Computed values

crystal, space group, system, functional, result
Ag5In2, P-1, -, PET-OMat-S (machine-learned potential), lowest Γ-point phonon frequency excluding acoustic modes (imaginary reported as negative) 54.32 cm⁻¹
InScPt2Ga2, P-3m1, -, PET-MAD-S 1.6 (machine-learned potential), lowest Γ-point phonon frequency excluding acoustic modes (imaginary reported as negative) 31.91 cm⁻¹
Y4Li2InGa, R-3m, -, PET-OMat-S (machine-learned potential), lowest Γ-point phonon frequency excluding acoustic modes (imaginary reported as negative) 74.15 cm⁻¹
RuPdSi, P4/nmm, -, GGA-PBEsol, lowest Γ-point phonon frequency excluding acoustic modes (imaginary reported as negative) 58.12 cm⁻¹; reflectance R at λ = 589 nm 43.25 %; refractive index n (λ = 589 nm) 2.904; extinction coefficient k at 589 nm 2.287; refractive index n (λ = 193 nm) 1.494; extinction coefficient k at 193 nm 1.847
WRu5Si4, P4/mmm, -, HSE, lowest Γ-point phonon frequency excluding acoustic modes (imaginary reported as negative) 39.21 cm⁻¹
TiTa2Mo, F-43m, -, PET-OMat-S (machine-learned potential), lowest Γ-point phonon frequency excluding acoustic modes (imaginary reported as negative) 112.1 cm⁻¹
Na2CAs2, I4/mmm, -, GGA-PBEsol, lowest Γ-point phonon frequency excluding acoustic modes (imaginary reported as negative) 20.39 cm⁻¹; strong-absorption edge at α = 10 × 10⁴ cm⁻¹ 1.027 eV; reflectance R at λ = 589 nm 25.49 %; refractive index n (λ = 589 nm) 2.407; extinction coefficient k at 589 nm 1.146; refractive index n (λ = 193 nm) 1.776
MnC18N5H16O4, P-1, +3% strain applied along the [001] axis, rVV10, lowest Γ-point phonon frequency excluding acoustic modes (imaginary reported as negative) 34.66 cm⁻¹
Ga4AlAs5, I-4, +1.5% biaxial strain in the (001) plane, GGA-PBEsol, lowest Γ-point phonon frequency excluding acoustic modes (imaginary reported as negative) 85.74 cm⁻¹
Zr6AuSn, Pm-3, -, PET-OMAD-S (machine-learned potential), lowest Γ-point phonon frequency excluding acoustic modes (imaginary reported as negative) 89.30 cm⁻¹
ReSSe, R3m, -, optB88-vdW, lowest Γ-point phonon frequency excluding acoustic modes (imaginary reported as negative) 161.4 cm⁻¹
Pb2Cd2STe3, C2/m, -, MACE-MPA-0 (machine-learned potential), lowest Γ-point phonon frequency excluding acoustic modes (imaginary reported as negative) -79.97 cm⁻¹
Ag2ZnGeSSe3, Cm, -, PET-OMAD-S+D3(BJ) (machine-learned potential), lowest Γ-point phonon frequency excluding acoustic modes (imaginary reported as negative) 35.51 cm⁻¹
Ag2BiGaS4, I-42m, -, GGA-PBEsol, lowest Γ-point phonon frequency excluding acoustic modes (imaginary reported as negative) 25.22 cm⁻¹
NaLiSe, Cmme, -, MACE-MPA-0 (machine-learned potential), lowest Γ-point phonon frequency excluding acoustic modes (imaginary reported as negative) -119.0 cm⁻¹
WIrNi2, I4/mmm, -, GGA-PBEsol, lowest Γ-point phonon frequency excluding acoustic modes (imaginary reported as negative) 129.7 cm⁻¹
SnHg2ZnTe4, R3m, -, PET-MAD-S 1.6 (machine-learned potential), lowest Γ-point phonon frequency excluding acoustic modes (imaginary reported as negative) -30.15 cm⁻¹
C7H10O5, P21, at 1 GPa, r2SCAN+D3(BJ), lowest Γ-point phonon frequency excluding acoustic modes (imaginary reported as negative) 56.86 cm⁻¹
NiAg3, P4/nmm, -, PET-OMat-S (machine-learned potential), lowest Γ-point phonon frequency excluding acoustic modes (imaginary reported as negative) 43.51 cm⁻¹
C5H9NO3S, P1, -, r2SCAN+D3(BJ), lowest Γ-point phonon frequency excluding acoustic modes (imaginary reported as negative) 76.25 cm⁻¹
La3Zn2Hg4, C2/m, -, SevenNet-0 (machine-learned potential), lowest Γ-point phonon frequency excluding acoustic modes (imaginary reported as negative) 16.22 cm⁻¹
CO2, Pnma, at 2 GPa, HSE06+D3, lowest Γ-point phonon frequency excluding acoustic modes (imaginary reported as negative) 53.92 cm⁻¹
Cd2BeS2Se, Imm2, -, PET-MAD-S 1.6 (machine-learned potential), lowest Γ-point phonon frequency excluding acoustic modes (imaginary reported as negative) 56.27 cm⁻¹
Ni2Ir2GeSi, P4/mmm, -, MACE-MPA-0 (machine-learned potential), lowest Γ-point phonon frequency excluding acoustic modes (imaginary reported as negative) 50.36 cm⁻¹
CsNa2P, R-3m, -, PET-OMat-S (machine-learned potential), lowest Γ-point phonon frequency excluding acoustic modes (imaginary reported as negative) 31.81 cm⁻¹
CaLaCd, I4mm, -, vdW-DF-cx, lowest Γ-point phonon frequency excluding acoustic modes (imaginary reported as negative) 96.10 cm⁻¹
C6H4Br2O2Se, Pc, at 0.5 GPa, rVV10, lowest Γ-point phonon frequency excluding acoustic modes (imaginary reported as negative) 26.39 cm⁻¹
CuHg2GaTe4, I-4, -, r²SCAN, lowest Γ-point phonon frequency excluding acoustic modes (imaginary reported as negative) 28.00 cm⁻¹
C8H10, Pbca, "-4.5% biaxial strain in the (100) plane, other dimensions held", PET-OMat-S+D3(BJ) (machine-learned potential), lowest Γ-point phonon frequency excluding acoustic modes (imaginary reported as negative) -25.93 cm⁻¹
C6H4F4Br2P2, P-1, -, PET-MAD-S 1.6+D3(BJ) (machine-learned potential), lowest Γ-point phonon frequency excluding acoustic modes (imaginary reported as negative) 31.34 cm⁻¹
Co7Ag, P-6m2, -, MACE-MPA-0 (machine-learned potential), lowest Γ-point phonon frequency excluding acoustic modes (imaginary reported as negative) 82.23 cm⁻¹
MgMo5S8, F-43m, -, GGA-PBEsol, lowest Γ-point phonon frequency excluding acoustic modes (imaginary reported as negative) 91.90 cm⁻¹